We ran DFT-r2SCAN on intermetallic Pt2ZnAl2 (space group P4/mbm) and found that its Vzz(Pt) is 9.66 ×10²¹ V/m² and its Pt quadrupolar asymmetry parameter ηQ is 0.96.
When intermetallic TiIrZn (space group Cmcm) is calculated with DFT-r2SCAN, the Vzz(Ir) is 5.14 ×10²¹ V/m² and the Ir quadrupolar asymmetry parameter ηQ is 0.22.
When the cesium gold tin sulfide Cs2Au2SnS4 (space group Fddd) is calculated with r2SCAN+rVV10, the Vzz(Au) is -53.8 ×10²¹ V/m² and the Au quadrupolar asymmetry parameter ηQ is 0.35.
When intermetallic TmAuAl (space group Pnma) is calculated with DFT-r2SCAN, the Vzz(Au) is 11.6 ×10²¹ V/m², the Au quadrupolar asymmetry parameter ηQ is 0.75, the magnitude of the Au quadrupole coupling constant is 154 MHz and the highest pure quadrupole resonance frequency of gold is 83.7 MHz.